Calculated properties

Q: What does r²SCAN+rVV10 give for the (012̄) facet of mercury vanadium oxide (HgV₂O₆) in P1̄ (remark: perhaps lowered by a distortion)?
A: The surface energy is 0.66 J/m^2.

Q: What does r2SCAN give for a (100)-oriented Ca₃(AsO₄)₂ surface in C2/c?
A: The surface energy is 0.73 J/m^2.

Q: What does r²SCAN+rVV10 give for the (213) facet of cesium gold hydride (Cs₂AuH₂) in I4/mmm?
A: The surface energy is 0.20 J/m^2.

Q: What does r2SCAN give for the (011̄2) facet of Ca₄Ga₆O₁₂(O₂) in R3m (remark: may be polar)?
A: The surface energy is 1.44 J/m^2.

Q: What does r²SCAN+rVV10 give for the (101) facet of thallium copper vanadium selenide (Tl₂CuVSe₄) in P2/c?
A: The surface energy is 0.33 J/m^2.

Task: estimate the r2SCAN result for a (102̄)-oriented SrLa₂TaS₆Cl surface in P2₁.
Answer: surface energy 0.39 J/m^2

Q: What does r2SCAN give for the (001) surface of Be2Ge2SbAs3 in C2?
A: The surface energy is 0.90 J/m^2.

Task: estimate the PBEsol result for the (001) facet of potassium titanium nitride (KTi₆N₈) in P2₁/m.
Answer: surface energy 0.44 J/m^2

Q: What does r²SCAN+rVV10 give for a (111)-oriented chalcopyrite CuInTe₂ surface (remark: may be polar)?
A: The surface energy is 0.56 J/m^2.

Q: What does r2SCAN give for a (101̄3)-oriented intermetallic Fe₂Co₃Ga surface in P3̄m1?
A: The surface energy is 2.50 J/m^2.

Task: estimate the r2SCAN result for a (111)-oriented intermetallic Y₂GaSn surface in P2₁/m.
Answer: surface energy 1.01 J/m^2

Task: estimate the r2SCAN result for the (211) facet of scandium magnesium ruthenium arsenide (Sc₄MgRu₆As₆) in Im3̄m.
Answer: surface energy 1.45 J/m^2

Q: What does r2SCAN give for the (3-11) surface of Lu8O11 in P-1?
A: The surface energy is 1.09 J/m^2.

Task: estimate the r2SCAN result for the (101̄3) facet of hafnium platinum germanide (HfPtGe) in P6₃mc (remark: may be polar).
Answer: surface energy 1.97 J/m^2

Q: What does r2SCAN give for the (010) surface of Gd7AlTaV7O32 in Fmm2?
A: The surface energy is 0.64 J/m^2.

Task: estimate the r2SCAN result for the (10-14) surface of Ba4ScHfTa2O12 in R-3m.
Answer: surface energy 1.23 J/m^2